DFT results

Task: estimate the GAM result for ordered CdGe0.5Si0.5N2 (No. 82) (keeping the Zn2GeSiN4 lattice).
Answer: lowest zone-centre optic mode frequency (negative when imaginary) 121.1 cm^-1, mean electronic dielectric constant ε∞ 5.364, n_avg (long-wavelength limit, mean over directions) 2.316 and Δn (ne − no) -0.031

Task: estimate the PET-OMat-S (machine-learned potential) result for Ag2Tl (No. 8).
Answer: lowest zone-centre optic mode frequency (negative when imaginary) 14.60 cm^-1